DFT results

compound	symmetry	system	method	result
SnGe2N4	I-42d	Bi substituting for Sn, 1 in 4	HISS	calculated max. energy gap near EF 0.971 eV; calculated HOMO-LUMO gap 0.856 eV; total spin magnetic moment of the cell 1 Bohr magnetons; highest spin moment of any atom 0.177 Bohr magnetons
Pt2RhB	Pmmn, No. 59	-	DFT-PBEsol	bulk elastic modulus 253 GPa
A15 W3Si	Pm-3n	-	AM05	density of states N(E) averaged over approximately EF ± 0.4 eV 0.431 states/eV per atom
Mo2SSe2Te	Cm, No. 8	-	PET-OMAD-S+D3(BJ) (machine-learned potential)	lowest zone-center optical phonon frequency (negative if imaginary) 30.99 cm⁻¹